First-principles data

B diffusion along the (21-31) twin boundary in hcp Ru
functional: DFT-PBEsol
remark: the same calculation in r2SCAN missed its lab check
segregation energy referenced to the solute's lowest-energy site in bulk Ru (negative values favor segregation): -2.46 eV